{"formula": "Fe3ZnAl2", "sg": "C2/m", "xc": "DFT-r2SCAN", "current polarization (j_↑ − j_↓)/(j_↑ + j_↓) [%]": 0.0, "ħω_p (minimum over directions) [eV]": 3.21, "largest principal plasma frequency [eV]": 3.95, "ρλ product [10⁻¹⁶ Ω m²]": 15.1, "(ρλ)_min (best transport axis) [10⁻¹⁶ Ω m²]": 13.4, "resistivity × electron MFP, worst axis [10⁻¹⁶ Ω m²]": 19.4}
{"formula": "CaCu5-type YFe5", "xc": "DFT-r2SCAN", "current polarization (j_↑ − j_↓)/(j_↑ + j_↓) [%]": 56, "ħω_p (minimum over directions) [eV]": 4.21, "largest principal plasma frequency [eV]": 4.28, "ρλ product [10⁻¹⁶ Ω m²]": 13.3, "(ρλ)_min (best transport axis) [10⁻¹⁶ Ω m²]": 12.0, "resistivity × electron MFP, worst axis [10⁻¹⁶ Ω m²]": 14.1}
{"formula": "FePdH2", "sg": "P-4m2", "xc": "DFT-r2SCAN", "current polarization (j_↑ − j_↓)/(j_↑ + j_↓) [%]": 0.0, "ħω_p (minimum over directions) [eV]": 2.31, "largest principal plasma frequency [eV]": 3.05, "ρλ product [10⁻¹⁶ Ω m²]": 23.5, "(ρλ)_min (best transport axis) [10⁻¹⁶ Ω m²]": 21.2, "resistivity × electron MFP, worst axis [10⁻¹⁶ Ω m²]": 30.0}
{"formula": "Fe7SnN2", "sg": "I-42m", "xc": "DFT-r2SCAN", "current polarization (j_↑ − j_↓)/(j_↑ + j_↓) [%]": 0.0, "ħω_p (minimum over directions) [eV]": 1.35, "largest principal plasma frequency [eV]": 1.95, "ρλ product [10⁻¹⁶ Ω m²]": 40.6, "(ρλ)_min (best transport axis) [10⁻¹⁶ Ω m²]": 29.8, "resistivity × electron MFP, worst axis [10⁻¹⁶ Ω m²]": 49.6}
{"formula": "Fe3GaH", "sg": "Pm-3m", "xc": "DFT-r2SCAN", "current polarization (j_↑ − j_↓)/(j_↑ + j_↓) [%]": 59, "ħω_p (minimum over directions) [eV]": 5.47, "largest principal plasma frequency [eV]": 5.47, "ρλ product [10⁻¹⁶ Ω m²]": 10.1, "(ρλ)_min (best transport axis) [10⁻¹⁶ Ω m²]": 10.1, "resistivity × electron MFP, worst axis [10⁻¹⁶ Ω m²]": 10.1}
{"formula": "Co3RhN", "sg": "Pm-3m", "xc": "DFT-r2SCAN", "current polarization (j_↑ − j_↓)/(j_↑ + j_↓) [%]": -38, "ħω_p (minimum over directions) [eV]": 4.25, "largest principal plasma frequency [eV]": 4.25, "ρλ product [10⁻¹⁶ Ω m²]": 8.3, "(ρλ)_min (best transport axis) [10⁻¹⁶ Ω m²]": 8.3, "resistivity × electron MFP, worst axis [10⁻¹⁶ Ω m²]": 8.3}
{"formula": "W3Mn3C", "sg": "Fd-3m", "xc": "DFT-r2SCAN", "current polarization (j_↑ − j_↓)/(j_↑ + j_↓) [%]": 5, "ħω_p (minimum over directions) [eV]": 1.91, "largest principal plasma frequency [eV]": 1.91, "ρλ product [10⁻¹⁶ Ω m²]": 35.0, "(ρλ)_min (best transport axis) [10⁻¹⁶ Ω m²]": 35.0, "resistivity × electron MFP, worst axis [10⁻¹⁶ Ω m²]": 35.0}
{"formula": "Fe8C", "sg": "I4/mmm", "xc": "DFT-r2SCAN", "current polarization (j_↑ − j_↓)/(j_↑ + j_↓) [%]": 48, "ħω_p (minimum over directions) [eV]": 4.23, "largest principal plasma frequency [eV]": 4.62, "ρλ product [10⁻¹⁶ Ω m²]": 12.5, "(ρλ)_min (best transport axis) [10⁻¹⁶ Ω m²]": 11.8, "resistivity × electron MFP, worst axis [10⁻¹⁶ Ω m²]": 12.9}
{"formula": "Ni3PdN", "sg": "Pm-3m", "xc": "DFT-r2SCAN", "current polarization (j_↑ − j_↓)/(j_↑ + j_↓) [%]": 15, "ħω_p (minimum over directions) [eV]": 4.44, "largest principal plasma frequency [eV]": 4.44, "ρλ product [10⁻¹⁶ Ω m²]": 7.8, "(ρλ)_min (best transport axis) [10⁻¹⁶ Ω m²]": 7.8, "resistivity × electron MFP, worst axis [10⁻¹⁶ Ω m²]": 7.8}
{"formula": "MnPdGe", "sg": "P-62m", "xc": "DFT-r2SCAN", "current polarization (j_↑ − j_↓)/(j_↑ + j_↓) [%]": 42, "ħω_p (minimum over directions) [eV]": 3.76, "largest principal plasma frequency [eV]": 4.74, "ρλ product [10⁻¹⁶ Ω m²]": 16.2, "(ρλ)_min (best transport axis) [10⁻¹⁶ Ω m²]": 11.9, "resistivity × electron MFP, worst axis [10⁻¹⁶ Ω m²]": 19.7}
{"formula": "MnCu2P2", "sg": "P-4m2", "xc": "DFT-r2SCAN", "current polarization (j_↑ − j_↓)/(j_↑ + j_↓) [%]": 0.0, "ħω_p (minimum over directions) [eV]": 0.81, "largest principal plasma frequency [eV]": 4.52, "ρλ product [10⁻¹⁶ Ω m²]": 19.5, "(ρλ)_min (best transport axis) [10⁻¹⁶ Ω m²]": 13.2, "resistivity × electron MFP, worst axis [10⁻¹⁶ Ω m²]": 355.2}
{"formula": "Mn3GaH", "sg": "P4mm", "xc": "DFT-r2SCAN", "current polarization (j_↑ − j_↓)/(j_↑ + j_↓) [%]": 0.0, "ħω_p (minimum over directions) [eV]": 1.78, "largest principal plasma frequency [eV]": 2.44, "ρλ product [10⁻¹⁶ Ω m²]": 24.4, "(ρλ)_min (best transport axis) [10⁻¹⁶ Ω m²]": 21.4, "resistivity × electron MFP, worst axis [10⁻¹⁶ Ω m²]": 33.7}